Simulation summary

Mo3CoNi2Si3 [Imm2], (010) surface, 4.0 Å film | HSE06 | DOS near EF (about ±0.2 eV): 0.358 states/eV per atom
TiV2NiSi2 [R-3m] | HSE06 | DOS near EF (about ±0.4 eV): 0.530 states/eV per atom
hafnium platinum sulfide (HfPtS4) [#12], ultrathin sheet, 1 layer thick | MS-B86bl | calculated energy gap: 1.64 eV
barium ruthenium copper oxide (Ba3RuCu2O9) [#164], neutral Ru-on-Cu antisite defect, relative to the pure elements, supercell of 30 atoms | MACE-MPA-0 (machine-learned potential) | defect formation energy: -2.83 eV